Calculated properties

We ran HSE06 on Zn6S2Te3Se [P1] and found that its calculated band gap E<sub>g</sub> is 2.16 eV. We ran HSE06 on the (101) face of La<sub>5</sub>Ga<sub>4</sub>Al [P4/mmm] (10.9 Å thick film) and found that its work function is 3.20 eV. When the (010) surface of HgZn2Te3 [Imm2] (19.7 Å film) is calculated with HISS+SOC, the conduction band minimum below the vacuum level is 3.72 eV. When WMoS<sub>3</sub>Se [Pmc2<sub>1</sub>] is calculated with rVV10, the E<sub>f</sub> is -0.83 eV per atom.